Calculated properties

Q: What does DFT-r2SCAN give for Nb5 Ta2 W1 [I4/mmm, tetragonal]?
A: The Im ε_inter at ħω = 0.5 eV is 57, the Im ε_inter at ħω = 0.75 eV is 17, the Im ε_inter at ħω = 1 eV is 9.8, the Im ε_inter at ħω = 1.25 eV is 9.8, the Im ε_inter at ħω = 1.5 eV is 12 and the Im ε_inter at ħω = 2 eV is 17.

Q: What does DFT-r2SCAN give for Mg5Pd4Ga [P4/mmm]?
A: The Im ε_inter at ħω = 3 eV is 8.2 and the Im ε_inter at ħω = 5 eV is 4.1.